First-principles data

1. HCO* → CH* + O* on the Si-terminated tetragonal MoSi₂(112) surface: rev-vdW-DF2 C-O bond length in the transition state (breaking bond) 2.09 Å, transition-state imaginary-mode wavenumber with immobile slab atoms, sign dropped 291 1/cm, net charge on the adsorbate at the saddle point (Bader partitioning) -2.27 e, ZPE correction to the forward barrier -0.05 eV
2. decomposition of surface-bound CCO to surface-bound C2 and oxygen adatom on Mo(110): rev-vdW-DF2 C-O bond length in the transition state (breaking bond) 1.58 Å, transition-state imaginary-mode wavenumber with immobile slab atoms, sign dropped 433 1/cm, net charge on the adsorbate at the saddle point (Bader partitioning) -1.91 e, ZPE correction to the forward barrier -0.04 eV
3. the reaction COH* → OH* + C* on Ni/Si-terminated NiSi(010) (axes b < a < c): rev-vdW-DF2 C-O bond length in the transition state (breaking bond) 1.79 Å, transition-state imaginary-mode wavenumber with immobile slab atoms, sign dropped 240 1/cm, net charge on the adsorbate at the saddle point (Bader partitioning) -1.66 e, ZPE correction to the forward barrier -0.06 eV
4. elementary step CH₂C(C)C(C)CH₂O* → CH₂C(C)C(C)CH₂* + O* on O-covered Ru(0001) with 11.8 preadsorbed O atoms per nm², slab area 1.02 × 10⁻¹⁴ cm² per cell: rev-vdW-DF2 C-O bond length in the transition state (breaking bond) 1.86 Å, transition-state imaginary-mode wavenumber with immobile slab atoms, sign dropped 497 1/cm, net charge on the adsorbate at the saddle point (Bader partitioning) -1.03 e, ZPE correction to the forward barrier -0.08 eV